First-principles data

With r²SCAN, we obtain for Ba2Ti3Ta4O18 (barium titanium tantalum oxide) (space group P2_1/c) a mean Bader atomic volume of barium of 23.4 Å3, a mean Bader atomic volume of titanium of 7.0 Å3, a mean Bader atomic volume of tantalum of 9.0 Å3 and a mean Bader atomic volume of oxygen of 13.3 Å3.
With r²SCAN, we obtain for RbAcPtO3 (rubidium actinium platinum oxide) (space group C2/m) a mean Bader atomic volume of rubidium of 24.9 Å3, a mean Bader atomic volume of platinum of 19.8 Å3, a mean Bader atomic volume of actinium of 21.4 Å3 and a mean Bader atomic volume of oxygen of 13.9 Å3.